DFT results

| Crystal | Symmetry | Case | Method | Calculated VBM–CBM gap [eV] |
|---|---|---|---|---|
| Zr$_x$Ce$_{1-x}$O$_2$ (x = 0.625) | No. 137 | statistically disordered mixed crystal | DFT-HSE06 | 3.72 |
| CuAl$_x$Ga$_{1-x}$Se$_2$ (x = 0.75) | No. 122 | statistically disordered mixed crystal | DFT-HSE06 | 1.98 |
| MgSi0.5Ge0.5N2 | Pna21 | random alloy | DFT-HSE06 | 4.87 |
| Pt$_x$Hf$_{1-x}$Se$_2$ (x = 0.762) | No. 164 | statistically disordered mixed crystal | DFT-HSE06 | 0.94 |
| Sr3CaIrO6 | R-3c | - | DFT-r2SCAN | 0.14 |
| Sc2Te2.688Se0.312 | Fddd | random alloy | DFT-HSE06 | 0.65 |
| AgInTe1.25S0.75 | I-42d | random alloy | DFT-HSE06 | 0.97 |
| In$_x$Y$_{1-x}$N (x = 0.867) | No. 186 | statistically disordered mixed crystal | DFT-HSE06 | 1.17 |